First-principles data

Sn3Zr5N (P63/mcm, No. 193) was studied in PBEsol + SOC, where its superconducting gap equals 0.019 meV, its London penetration depth equals 93 nm, its coherence length equals 2400 nm, its Sommerfeld coefficient with phonon enhancement equals 15 mJ/(K² mol of formula units), its states of both spins at Fermi level equals 0.52 per eV per atom and its plasma energy equals 2.5 eV. Within hybrid DFT (HSE06), holes in RbSmS2 (R-3m) is found to have a Seebeck coefficient at 900 K (doping 1e+18 per cm³) of 735 μV/K, a Seebeck coefficient at 900 K (doping 1e+19 per cm³) of 537 μV/K, a Seebeck coefficient at 900 K (doping 1e+20 per cm³) of 342 μV/K and a Seebeck coefficient at 900 K (doping 1e+21 per cm³) of 173 μV/K. Within r²SCAN + SOC, positive charge carriers (holes) in barium divanadate (P-1, No. 2) (remark: The holes are so heavy that they may hop rather than move in bands, which the calculation assumes) is found to have a highest power factor over relaxation time (300 K) of 9.0 ×10¹⁰ W/(m K² s), a highest power factor over relaxation time (600 K) of 8.4 ×10¹⁰ W/(m K² s) and a highest power factor over relaxation time (900 K) of 8.1 ×10¹⁰ W/(m K² s). Holes in PdGa (P213) was studied in r²SCAN + SOC (remark: The undoped crystal's own electrons and holes change the coefficient by 10 μV/K or more up to 10²¹ per cm³ at 300 K, up to 10²¹ at 600 K and up to 10²¹ at 900 K, and the second set's often at heavier doping and lower temperature too. Those values hang on the overlap, and on giving electrons and holes the same relaxation time. HSE06 gives these bands no gap), where its highest power factor over relaxation time (300 K) equals 4.7 ×10¹⁰ W/(m K² s), its highest power factor over relaxation time (600 K) equals 13 ×10¹⁰ W/(m K² s) and its highest power factor over relaxation time (900 K) equals 20 ×10¹⁰ W/(m K² s). Sn2SeS (P21/m) was studied in r²SCAN+rVV10, where its vibrational free energy (50 K) equals 22 meV/atom, its vibrational free energy (100 K) equals 16 meV/atom, its vibrational free energy (200 K) equals -11 meV/atom, its vibrational free energy (298 K) equals -49 meV/atom, its vibrational free energy (600 K) equals -209 meV/atom and its vibrational free energy (1000 K) equals -481 meV/atom. Within DFT (r2SCAN), Y15LuO24 (C2, No. 5) is found to have an elastic constant (C46) of -0.1 GPa. Electrons as charge carriers in SnSrSiS4 (P21/m, No. 11) was studied in HSE06 + SOC, where its Seebeck coefficient at 300 K (doping 1e+18 per cm³) equals -585 μV/K, its Seebeck coefficient at 300 K (doping 1e+19 per cm³) equals -387 μV/K, its Seebeck coefficient at 300 K (doping 1e+20 per cm³) equals -191 μV/K and its Seebeck coefficient at 300 K (doping 1e+21 per cm³) equals -29 μV/K. Within r²SCAN+U, K2CoV2O7 (P-421m) is found to have a formation energy of -2.26 eV/atom.